DFT results

formula & space group & system & method & result \\
\hline
ZnSnSb$_{2}$ & R3m, no. 160 & - & AM05 & DOS near E$_{F}$ (about ±0.2 eV) 0.132 states/eV per atom \\
B19 MoRh & - & - & r2SCAN meta-GGA & DOS near E$_{F}$ (about ±0.2 eV) 0.760 states/eV per atom; avg. Fermi velocity v$_{F}$ 5.221 10⁵ m/s \\
Ni6InSb & P-6m2 & - & HSE06 hybrid DFT & DOS near E$_{F}$ (about ±0.2 eV) 0.369 states/eV per atom \\
LaCo$_{2}$B$_{2}$ & I4/mmm, no. 139 & -3% (001) biaxial strain, out-of-plane dimension fixed & MS2 & DOS near E$_{F}$ (about ±0.2 eV) 0.436 states/eV per atom \\
AgSc2In & P4/mmm & on the lattice of MgSc2In & GGA-PBEsol & DOS near E$_{F}$ (about ±0.2 eV) 1.169 states/eV per atom; avg. Fermi velocity v$_{F}$ 2.964 10⁵ m/s \\
BaMgPt$_{2}$Al & I-4m2, no. 119 & - & DFT-LDA & DOS near E$_{F}$ (about ±0.2 eV) 0.447 states/eV per atom \\
MnNiCu2 & I4/mmm & on the lattice of MnPtCu2 & DFT-LDA & DOS near E$_{F}$ (about ±0.2 eV) 0.509 states/eV per atom; avg. Fermi velocity v$_{F}$ 4.693 10⁵ m/s; spin polarization ratio near the Fermi energy -24.90 %; maximum spin magnetic moment on a single atom 3.506 Bohr magnetons \\
SrSi2 & R-3m & - & PBEsol+D3(BJ) & DOS near E$_{F}$ (about ±0.2 eV) 0.188 states/eV per atom \\